| Compound | Space group | Case | Method | Remark | Result |
|---|---|---|---|---|---|
| niobium tungsten chromium nitride NbWCr2N2 | P4/nmm | (100) face, 6.0 Å thick layer | PBE | doubtful | electronic density of states near the Fermi level (within about 0.2 eV) 0.659 states/eV per atom |
| Ta2MoCo9 intermetallic | R3m | - | PBEsol | - | formation enthalpy -0.22 eV/atom |
| HfTa2ZrNbC5 | Imm2 | (010) face, 4.5 Å thick layer | PBEsol | doubtful | electronic density of states near the Fermi level (within about 0.2 eV) 0.285 states/eV per atom |
| InN | - | (11-20) film, about 7 Å thick, with Ga for the outermost In | PBEsol | - | average nearest-neighbor distance 1.932 angstrom; height difference Δz between the highest and lowest atoms 4.780 angstrom; distance from a substituted site to the nearest host atom in the film 1.849 angstrom |